First-principles data

Compound; System; Theory; Remark; Equilibrium length of the newly formed Ga-Cl bond in the optimized product structure [Å]; Equilibrium length of the newly formed As-H bond in the optimized product structure [Å]
GaAs (110) slab with every top Ga bonded to one OH and every top As to one H; etch step *Ga + *AsH + HCl(g) + H2O(g) → *Ga-Cl + *AsH-H + H2O(g) (HCl splitting its H-Cl bond over Ga and AsH, with H2O as the proton's relay), 1.35 nm² cell; r²SCAN+rVV10; the surface is metastable, as it has a lower form; 2.20; 1.50